DFT results

r2SCAN run on ZrPt intermetallic [Pnma, orthorhombic] finished: volume-normalized absorption cross section of a small nanosphere in water (400–700 nm) = 14 μm²/μm³, volume-normalized absorption cross section of a small nanosphere in water (700–1350 nm) = 5.4 μm²/μm³
r2SCAN run on ZrZn11Al intermetallic [C2/m, monoclinic] finished: mean atomic volume = 14.7 A^3/atom
r²SCAN+U run on BaF4OV [Pca2_1, orthorhombic] finished: mean net atomic charge of Ba from Bader analysis = 1.76 e, mean net atomic charge of V from Bader analysis = 2.32 e, mean net atomic charge of O from Bader analysis = -1.07 e, mean net atomic charge of F from Bader analysis = -0.75 e
r²SCAN+rVV10 shifted to the HSE06 gap run on C12H12NaO12Sm [C2221] finished: RI at 589 nm (along a) = 1.72, real part of the refractive index for E ∥ b at 589 nm = 1.82, c-axis refractive index at 589 nm = 1.58
r2SCAN run on Hf5TiN5 (hafnium titanium nitride) [C2/m, monoclinic] finished: mean atomic volume = 12.2 A^3/atom
HSE06 run on AtBr7Cs2 [I4/mmm, tetragonal] finished: calculated direct gap Eg^dir = 2.25 eV, calculated band gap with SOC = 1.92 eV, calculated spin-orbit-corrected direct band-gap energy = 2.07 eV
r²SCAN+rVV10 shifted to the HSE06 gap run on RbErS2 (rubidium erbium sulfide) [R-3m, rhombohedral] finished: static refractive index n(0) = 2.14, optical permittivity ε_opt = 4.59, refractive index at a wavelength of 589 nm = 2.23, zero-frequency electronic birefringence Δn(0) = 0.078, birefringence at a wavelength of 589 nm = 0.098, Abbe value = 17
r²SCAN+rVV10 run on Ag2AlSnSe4 (silver aluminum tin selenide) [I-4, tetragonal], 119Sn Mössbauer spectrum finished: Sn isomer shift δ (vs. CaSnO3 or SnO2) = 2.99 mm/s, quadrupolar splitting for Sn = 0.16 mm/s, zz component of the Sn electric-field-gradient tensor in its principal axis system = -1.98 ×10²¹ V/m², asymmetry parameter η of the Sn EFG tensor = 0.00
r2SCAN run on AsNi8Si2 [Immm, orthorhombic] finished: ΔHf = -0.33 eV/atom
r2SCAN run on CaLa5Ga6 intermetallic [Cmmm, orthorhombic] finished: zz component of the Ca electric-field-gradient tensor in its principal axis system = -0.39 ×10²¹ V/m², asymmetry parameter η of the Ca EFG tensor = 0.67, absolute value of eQV_zz/h at the calcium nucleus = 0.387 MHz, highest ν_NQR(Ca) = 0.079 MHz
HSE06 run on C10H18N2O3 [P2_1, monoclinic] finished: calculated direct gap Eg^dir = 6.45 eV, calculated band gap with SOC = 6.45 eV
r2SCAN run on Y4MnS7 (yttrium manganese sulfide) [Cm, monoclinic] finished: ΔHf = -2.16 eV/atom
HSE06 run on Na2CaMnCl6 (sodium calcium manganese chloride) [R3, rhombohedral] finished: calculated direct gap Eg^dir = 5.96 eV
r2SCAN run on La2Au6Sn intermetallic [P-3m1, trigonal] finished: energy width ΔE of the hyperbolic window = 0.00 eV, mean imaginary part of the interband dielectric function from 800 to 2500 nm = 50
r2SCAN run on YAl5 intermetallic [P6_322, hexagonal] finished: density of states at the Fermi level = 0.37 per eV per atom
r2SCAN run on As4Ni6P2Sr3 [Immm, orthorhombic] finished: density of states at the Fermi level = 0.60 per eV per atom